First-principles data

HSE06 hybrid DFT predicts that Y₃RhPd₂InSn₂ [Cm] has a density of states within about 0.4 eV of the Fermi energy of 0.406 states/eV per atom.

r2SCAN meta-GGA gives a neutral Sc vacancy in Sc3ZnO [Pm-3m] (40-atom cell) a density of states within about 0.4 eV of the Fermi energy of 0.485 states/eV per atom.